First-principles data

TaYO4 in Pmn21 by vdW-DF3-opt2 (remark: doubtful) -> harmonic mean of the directional hole effective masses 2.676 mₑ
UHf3N4 in Pm-3m by r²SCAN -> aggregate compressional wave velocity VP 5.919 km s⁻¹, polycrystalline shear wave velocity 3.433 km s⁻¹, Debye characteristic temperature from elastic data 492.1 K